According to r²SCAN, tetragonal Bi1 La5 Ni2 (No. 140) has a formation energy of -0.45 eV per atom.
At the HSE level, AgSn2SbTe4 (P2/m) shows a computed band gap of 0.00 eV.
According to r2SCAN+rVV10, monoclinic ordered SnSe1.5S0.5 (No. 6) has an elastic constant (C46) of -1.0 GPa.
At the r²SCAN level, monoclinic Ga1 Sc4 Se1 Te2 (No. 10) shows an electrons per atom (filled shells, Sc 3d) of 1.8, a band centre from the Fermi level (filled shells, Sc 3d) of -2.50 eV, an electrons per atom (filled shells, Ga 4s) of 1.3, a band centre from the Fermi level (filled shells, Ga 4s) of -6.32 eV, an electrons per atom (filled shells, Ga 4p) of 2.8 and a band centre from the Fermi level (filled shells, Ga 4p) of -1.51 eV.
At the r²SCAN level, monoclinic Cu1 Ge3 Y1 (No. 10) shows an electrons per atom (filled shells, Ge 4p) of 2.9 and a band centre from the Fermi level (filled shells, Ge 4p) of -3.84 eV.
At the HSE level, trigonal Br6 Li1 Na1 Os1 (No. 163) shows a computed band gap of 1.33 eV.
At the r²SCAN level, tetragonal Cr1 K3 O8 (No. 121) shows a gap slope with pressure of 4.5 meV/GPa, a computed gap slope with log volume of -0.18 eV, a computed least direct gap slope with log volume of -0.94 eV, a log moment slope with log volume of 0.28 and a hydrostatic bulk modulus of 39.4 GPa.
At the r²SCAN level, orthorhombic Al1 Mg1 (No. 63) shows an interband ε2 (3 eV) of 7.3 and an interband ε2 (5 eV) of 1.4.
At the r2SCAN+U level, monoclinic Cr3 Mo1 Na3 O8 (No. 12) shows a magnetic moment of 0.00 μB per atom.
According to r²SCAN, LaNi4In (Cmmm) (remark: metallic, and in good metals electrons carry most of the heat) has a bulk over shear modulus of 2.39, a longitudinal sound speed of 4.83 km/s, a transverse sound speed of 2.50 km/s, a mean sound speed of 2.80 km/s, a Debye temperature of 332 K and a minimum lattice thermal conductivity of 0.87 W/(m K).
At the HSE level, trigonal Br6 Cs1 La1 Ni1 (No. 149) shows a computed least direct gap of 4.10 eV.
According to r²SCAN, YFe (Cmcm) has an electrons per atom (filled shells, Y 4d) of 2.2, a band centre from the Fermi level (filled shells, Y 4d) of -1.66 eV, an electrons per atom (filled shells, Fe 3d) of 6.7 and a band centre from the Fermi level (filled shells, Fe 3d) of -2.53 eV.
At the r2SCAN+rVV10 level, Na2PtBr6 (R-3) shows an electron density of states mass of 3.9 m_e, an effective density of conduction states at 300 K of 1.9e+20 per cm³, a distance to the next conduction band of 0.28 eV, a hole mass of 5.3 m_e, a hole density of states mass of 9.5 m_e and an effective density of valence states at 300 K of 7.3e+20 per cm³.
At the r²SCAN level, monoclinic In1 La4 Y1 (No. 11) shows a mean Bader basin volume (La) of 33.0 Å³, a mean Bader basin volume (Y) of 26.8 Å³ and a mean Bader basin volume (In) of 41.8 Å³.
According to r²SCAN, monoclinic I3 La5 O10 Te2 (No. 12) has a volume of 21.1 Å³ per atom.
According to HSE, triclinic C6H12MgO14P2 (No. 2) has a computed band gap of 4.72 eV.